monoclinic Au4Ta (space group C2/m, #12), point defect Va_Au[0] (site 2 of 2), 30-atom cell, Au-rich by r2SCAN => formation energy 0.57 eV
ZrNb2CN2 (space group P-3m1) by PET-OMat-S (machine-learned potential) => bulk modulus 246 GPa